Within RPBE//rev-vdW-DF2, SiHOH(ads) → SiOH(ads) + H(ads) on the Ru(0001) surface (remark: a bond is so stretched that an adsorbate may be little more than its pieces; no saddle was found on the path) is found to have an energy barrier of the proposed pathway from the adsorbed reactant of 0.00 eV.